DFT results

According to r2SCAN+rVV10, one Se atom on free-standing graphene with a single C vacancy whose 3 rim atoms are replaced by N (where it lands) has a maximum guest harmonic frequency in the rigid-sheet approximation of 242 cm^-1 and a 2nd largest harmonic wavenumber from the guest-only partial Hessian (sheet frozen) of 133 cm^-1.
At the r2SCAN+rVV10 level, one C atom on ML h-BN (freestanding, no defects) (at the transition state for permeation) (remark: bonds of the sheet break open) shows a maximum guest harmonic frequency in the rigid-sheet approximation of 1122 cm^-1, a 2nd largest harmonic wavenumber from the guest-only partial Hessian (sheet frozen) of 644 cm^-1 and a 3rd highest harmonic normal-mode frequency of the guest with all host atoms frozen of 321 cm^-1.